Within r2SCAN meta-GGA, rhombohedral copper(II) selenide (CuSe) (R3m, No. 160) is found to have a 589 nm reflectivity of 83.59 %, a n(589 nm) of 0.230, an imaginary part of the refractive index at 589 nm of 2.023, a n(193 nm) of 1.976 and an imaginary part of the refractive index at 193 nm of 1.696.
Within DFT (PBEsol), tetragonal Nb3Al2 (P4/mbm, No. 127) (at 10 GPa) is found to have a 589 nm reflectivity of 53.01 %, a n(589 nm) of 3.720, an imaginary part of the refractive index at 589 nm of 3.064, a n(193 nm) of 1.546 and an imaginary part of the refractive index at 193 nm of 1.776.
Within r2SCAN meta-GGA, tetragonal MgNbCo4Ga2 (P4/mmm, No. 123) is found to have a 589 nm reflectivity of 52.47 %, a n(589 nm) of 4.185, a n(193 nm) of 1.855 and an imaginary part of the refractive index at 193 nm of 2.079.
Ta2MoGe2Si4 (C2) (at 6 GPa) was studied in DFT (PBEsol), where its 589 nm reflectivity equals 51.01 %, its n(589 nm) equals 4.941, its imaginary part of the refractive index at 589 nm equals 2.246, its n(193 nm) equals 2.037 and its imaginary part of the refractive index at 193 nm equals 3.513.
Within r2SCAN meta-GGA, cubic Ba2FeH6 (Fm-3m, No. 225) is found to have a 589 nm reflectivity of 14.52 %, a n(589 nm) of 2.229, an imaginary part of the refractive index at 589 nm of 0.065, a n(193 nm) of 2.081 and an imaginary part of the refractive index at 193 nm of 0.720.
Within DFT (PBEsol), monoclinic NiSi2P3 (Cm, No. 8) is found to have a 589 nm reflectivity of 39.39 %, a n(589 nm) of 3.554, an imaginary part of the refractive index at 589 nm of 1.647, a n(193 nm) of 1.469 and an imaginary part of the refractive index at 193 nm of 2.626.
rhombohedral Ta2Mo5 (R-3m, No. 166) was studied in DFT (PBEsol), where its 589 nm reflectivity equals 60.49 %, its n(589 nm) equals 3.761, its imaginary part of the refractive index at 589 nm equals 3.925, its n(193 nm) equals 0.990 and its imaginary part of the refractive index at 193 nm equals 3.079.
Within DFT (PBEsol), tetragonal TaCo2Al5 (I4/mmm, No. 139) (at 1.5 GPa) is found to have a 589 nm reflectivity of 55.97 %, a n(589 nm) of 3.652, an imaginary part of the refractive index at 589 nm of 3.397, a n(193 nm) of 1.631 and an imaginary part of the refractive index at 193 nm of 2.686.
TiAsSe4 (P2/m) (on the lattice of TiAsS4) was studied in r2SCAN+D3(BJ), where its 589 nm reflectivity equals 39.67 %, its n(589 nm) equals 3.400, its imaginary part of the refractive index at 589 nm equals 1.784, its n(193 nm) equals 0.930 and its imaginary part of the refractive index at 193 nm equals 2.433.
NiSi (Pmmn) (+3.38% shear strain between [001] and [010]) was studied in r2SCAN+rVV10, where its 589 nm reflectivity equals 52.27 %, its n(589 nm) equals 3.296, its imaginary part of the refractive index at 589 nm equals 3.027, its n(193 nm) equals 1.947 and its imaginary part of the refractive index at 193 nm equals 2.650. Measurements on NiSi (Pnma) find a refractive index of 2.599 (at 619.9 nm, polycrystalline film).
tetragonal Hf2ZrSiSe8 (P-42m, No. 111) was studied in GAM, where its 589 nm reflectivity equals 37.05 %, its n(589 nm) equals 3.469, its imaginary part of the refractive index at 589 nm equals 1.439, its n(193 nm) equals 1.434 and its imaginary part of the refractive index at 193 nm equals 1.888.
tetragonal ScNiNS (P4/mmm, No. 123) was studied in mBEEF, where its 589 nm reflectivity equals 42.21 %, its n(589 nm) equals 1.244, its imaginary part of the refractive index at 589 nm equals 1.891, its n(193 nm) equals 1.802 and its imaginary part of the refractive index at 193 nm equals 1.503.
Within DFT (PBEsol), trigonal Nb3Co2NiSi3 (P3m1, No. 156) (uniaxial strain ε = +2% along [0001]) is found to have a 589 nm reflectivity of 53.86 %, a n(589 nm) of 4.882, an imaginary part of the refractive index at 589 nm of 2.779, a n(193 nm) of 1.453 and an imaginary part of the refractive index at 193 nm of 2.625.
tetragonal dihafnium nitride (Hf2N) (I41/amd, No. 141) (with the lattice vectors of Ti2N) was studied in DFT (PBEsol), where its 589 nm reflectivity equals 58.09 %, its n(589 nm) equals 2.998, its imaginary part of the refractive index at 589 nm equals 3.554, its n(193 nm) equals 1.910 and its imaginary part of the refractive index at 193 nm equals 1.482.
Ni7Pt (P4/mmm) (on the lattice of Fe7Pt) was studied in DFT (PBEsol), where its 589 nm reflectivity equals 68.14 %, its n(589 nm) equals 2.203, its imaginary part of the refractive index at 589 nm equals 4.171, its n(193 nm) equals 1.050 and its imaginary part of the refractive index at 193 nm equals 1.776.
tetragonal Ta2TiWCo8 (P-4m2, No. 115) was studied in DFT (PBEsol) (remark: doubtful: two programs disagree under PBEsol), where its 589 nm reflectivity equals 56.84 %, its imaginary part of the refractive index at 589 nm equals 3.349 and its imaginary part of the refractive index at 193 nm equals 2.237.
trigonal Pt3Pd2Cu (P-3m1, No. 164) (at 9 GPa) was studied in DFT (PBEsol), where its 589 nm reflectivity equals 74.28 %, its n(589 nm) equals 1.969, its imaginary part of the refractive index at 589 nm equals 4.670, its n(193 nm) equals 1.309 and its imaginary part of the refractive index at 193 nm equals 1.454.
trigonal Hf2Ni4ZnGa (P-3m1, No. 164) was studied in DFT (PBEsol), where its 589 nm reflectivity equals 47.58 %, its n(589 nm) equals 2.703, its imaginary part of the refractive index at 589 nm equals 2.630, its n(193 nm) equals 1.369 and its imaginary part of the refractive index at 193 nm equals 2.259.
tetragonal CoPdAs (P4/nmm, No. 129) was studied in DFT (PBEsol), where its 589 nm reflectivity equals 51.15 %, its imaginary part of the refractive index at 589 nm equals 2.926, its n(193 nm) equals 1.979 and its imaginary part of the refractive index at 193 nm equals 1.970.
tetragonal Ti4AgAl5 (P4/mmm, No. 123) (ε = +2.4% along [001], all other strain components zero) was studied in r2SCAN meta-GGA, where its 589 nm reflectivity equals 51.16 %, its n(589 nm) equals 3.110, its imaginary part of the refractive index at 589 nm equals 2.929, its n(193 nm) equals 1.382 and its imaginary part of the refractive index at 193 nm equals 2.642.
Within r2SCAN meta-GGA, tetragonal MgZnSiAl2 (I4mm, No. 107) (ε = +3% along [110], all other strain components zero) is found to have a 589 nm reflectivity of 56.72 %, a n(589 nm) of 5.480, an imaginary part of the refractive index at 589 nm of 2.943 and an imaginary part of the refractive index at 193 nm of 2.224.
Within DFT (PBEsol), Sr2HfSbO6 (P21/c) is found to have a 589 nm reflectivity of 12.46 %, a n(589 nm) of 2.091, an imaginary part of the refractive index at 589 nm of 0.026, a n(193 nm) of 2.751 and an imaginary part of the refractive index at 193 nm of 1.270.
Within HSE06 hybrid DFT, Mg7MnO8 (P4/mmm) (+0.5% uniaxial strain along [110]) is found to have a 589 nm reflectivity of 6.156 %, a n(589 nm) of 1.660, an imaginary part of the refractive index at 589 nm of 0.000, a n(193 nm) of 1.876 and an imaginary part of the refractive index at 193 nm of 0.038.
monoclinic AgCu2S2O10 (C2/m, No. 12) was studied in optPBE-vdW, where its 589 nm reflectivity equals 10.68 %, its n(589 nm) equals 1.071, its imaginary part of the refractive index at 589 nm equals 0.712, its n(193 nm) equals 1.982 and its imaginary part of the refractive index at 193 nm equals 0.165.
tetragonal In5N3As2 (I4/mmm, No. 139) was studied in r2SCAN meta-GGA, where its 589 nm reflectivity equals 41.96 %, its n(589 nm) equals 3.100, its imaginary part of the refractive index at 589 nm equals 2.134, its n(193 nm) equals 1.506 and its imaginary part of the refractive index at 193 nm equals 1.858.
hexagonal Hf6CoGa2 (P-62m, No. 189) (at 12 GPa) was studied in r2SCAN meta-GGA, where its 589 nm reflectivity equals 48.30 %, its n(589 nm) equals 3.227, its imaginary part of the refractive index at 589 nm equals 2.664, its n(193 nm) equals 1.734 and its imaginary part of the refractive index at 193 nm equals 2.277.
tetragonal Mn2FePtPd2 (P4mm, No. 99) (uniaxial strain ε = +3% along [110]) was studied in MS-PBEl (remark: not the ground state), where its 589 nm reflectivity equals 53.35 %, its n(589 nm) equals 2.483, its imaginary part of the refractive index at 589 nm equals 3.026, its n(193 nm) equals 1.110 and its imaginary part of the refractive index at 193 nm equals 1.694.
orthorhombic Cs4Pb2Cl4IBr3 (Amm2, No. 38) was studied in r2SCAN meta-GGA, where its 589 nm reflectivity equals 10.26 %, its n(589 nm) equals 1.942, its imaginary part of the refractive index at 589 nm equals 0.000 and its E_onset (α = 10 μm⁻¹) equals 3.914 eV.
Within DFT (PBEsol), tetragonal Nb3MoRu2 (P4/mmm, No. 123) (uniaxial strain ε = -1.5% along [001]) is found to have a 589 nm reflectivity of 66.33 %, a n(589 nm) of 4.223, an imaginary part of the refractive index at 589 nm of 4.785, a n(193 nm) of 0.923 and an imaginary part of the refractive index at 193 nm of 3.137.
trigonal ZnGeSe (P3m1, No. 156) was studied in mBEEF, where its 589 nm reflectivity equals 69.45 %, its n(589 nm) equals 2.984, its imaginary part of the refractive index at 589 nm equals 4.816, its n(193 nm) equals 0.986 and its imaginary part of the refractive index at 193 nm equals 1.673.
tetragonal CoTi3Cu4 (P4mm, No. 99) was studied in r2SCAN meta-GGA, where its 589 nm reflectivity equals 60.88 %, its n(589 nm) equals 2.670, its imaginary part of the refractive index at 589 nm equals 3.719 and its n(193 nm) equals 1.021.
hexagonal Hf3IrHg2Al3 (P-62m, No. 189) (at 12 GPa) was studied in SCAN+rVV10, where its 589 nm reflectivity equals 49.52 %, its n(589 nm) equals 3.852, its imaginary part of the refractive index at 589 nm equals 2.642, its n(193 nm) equals 1.794 and its imaginary part of the refractive index at 193 nm equals 2.259.